A neutral missing Nb atom (site 1 of 2) in ordered NbW0.5Mo0.5Se4 (Pmm2) (supercell of 24 atoms) was studied in r2SCAN+rVV10, where its density of states within about 0.4 eV of the Fermi level equals 0.398 states/eV per atom. NbWSe4 (P-6m2) was studied in rVV10, where its density of states within about 0.4 eV of the Fermi level equals 0.415 states/eV per atom. V4C3N (Pm-3m) was studied in DFT-LDA, where its density of states within about 0.4 eV of the Fermi level equals 0.605 states/eV per atom. Ni3Co4Fe7 (P4/mmm) was studied in DFT (PBEsol), where its density of states within about 0.4 eV of the Fermi level equals 1.054 states/eV per atom, its spin polarisation near the Fermi level equals -68.11 % and its largest spin moment on one atom equals 2.720 μB. Within DFT (PBEsol), a Rh substitutional on Cr in GaCr2AuO4 (C2/m) (25% Rh-doped, at a (001) biaxial strain of -1% (ordered structure's axes)) (remark: not the ground state) is found to have a density of states within about 0.4 eV of the Fermi level of 0.216 states/eV per atom, a spin polarisation near the Fermi level of 24.77 %, a net spin moment of the cell of 8.702 μB and a largest spin moment on one atom of 2.261 μB. Within DFT (PBEsol), a Bi substitutional on Sn in SnSi2Ge3 (P3m1) (site fraction 1/4) is found to have a density of states within about 0.4 eV of the Fermi level of 0.167 states/eV per atom. ordered Hf0.5Ti0.5N (C2/m) was studied in DFT (PBE), where its density of states within about 0.4 eV of the Fermi level equals 0.384 states/eV per atom. Within DFT-LDA, Re3N (Amm2) (with +3% equibiaxial strain applied parallel to (11-20)) is found to have a density of states within about 0.4 eV of the Fermi level of 0.474 states/eV per atom. Within DFT-LDA, HfNbC2 (R-3m) is found to have a density of states within about 0.4 eV of the Fermi level of 0.307 states/eV per atom. A Cd substitutional on Ag in In2AgNa3 (Fd-3m) (site fraction 1/4) was studied in DFT (r2SCAN), where its density of states within about 0.4 eV of the Fermi level equals 0.334 states/eV per atom. Within DFT-LDA, 4Hb-tantalum diselenide (P63/mmc) is found to have a density of states within about 0.4 eV of the Fermi level of 0.543 states/eV per atom. Within DFT (PBEsol), a N substitutional on C (site 1 of 2) in MoHfC (P31m) (site fraction 1/9) is found to have a density of states within about 0.4 eV of the Fermi level of 0.488 states/eV per atom. Within optB88-vdW, neutral antisite S on the Se sublattice (site 2 of 2) in ordered PtS0.5SeTe0.5 (P3m1) (supercell of 24 atoms) is found to have a density of states within about 0.4 eV of the Fermi level of 0.270 states/eV per atom. Within revTPSS, a Zn substitutional on Ti in B2 TiRu (Pm-3m) (dopant: Zn, 25%) is found to have a density of states within about 0.4 eV of the Fermi level of 0.615 states/eV per atom. A neutral missing B atom (site 2 of 3) in Al2FeB6 (C2/m) (supercell of 27 atoms) was studied in optB88-vdW, where its density of states within about 0.4 eV of the Fermi level equals 0.308 states/eV per atom, its spin polarisation near the Fermi level equals -11.21 %, its net spin moment of the cell equals 4.793 μB and its largest spin moment on one atom equals 1.798 μB. Pb substituting for Sb in SbI4 (Imma) (1 in 6) was studied in DFT-LDA, where its density of states within about 0.4 eV of the Fermi level equals 0.693 states/eV per atom. Within MS2, a neutral Si vacancy (site 1 of 2) in NbSi2C3 (P3m1) (24-atom cell) (remark: doubtful) is found to have a density of states within about 0.4 eV of the Fermi level of 0.380 states/eV per atom. A Ta substitutional on Hf (next to 5 S and 1 Se) in ordered HfSSe0.5Te0.5 (Pm) (site fraction 1/8) was studied in DFT (PBE), where its density of states within about 0.4 eV of the Fermi level equals 0.444 states/eV per atom. Within DFT-LDA, Li3TlTe3 (Pm-3m) (remark: doubtful) is found to have a density of states within about 0.4 eV of the Fermi level of 0.371 states/eV per atom. Within DFT (PBEsol), a neutral missing vanadium atom in a sheet of VWS4 (supercell of 36 atoms) is found to have a density of states within about 0.4 eV of the Fermi level of 0.471 states/eV per atom, a spin polarisation near the Fermi level of -10.58 %, a net spin moment of the cell of 4.017 μB and a largest spin moment on one atom of 0.383 μB. Within DFT-LDA, a neutral missing Ni atom in breithauptite (nickel antimonide) (supercell of 48 atoms) is found to have a density of states within about 0.4 eV of the Fermi level of 0.607 states/eV per atom. Within vdW-DF, a Re substitutional on Mo (site 2 of 2) in SnMo3S8 (P-6m2) (dopant: Re, 8.33%) (remark: doubtful: the average over energy may be far from the value at the Fermi level itself, and can even change the other way) is found to have a density of states within about 0.4 eV of the Fermi level of 0.219 states/eV per atom. Within DFT (PBEsol), a Zr substitutional on Nb (site 1 of 4) in ordered Ta0.2Nb0.8N (Amm2) (dopant: Zr, 25%) is found to have a density of states within about 0.4 eV of the Fermi level of 0.289 states/eV per atom. Within DFT (PBE), neutral antisite In on the Pb sublattice in PbInTa6 (Pm-3) (supercell of 32 atoms) (remark: doubtful) is found to have a density of states within about 0.4 eV of the Fermi level of 1.135 states/eV per atom.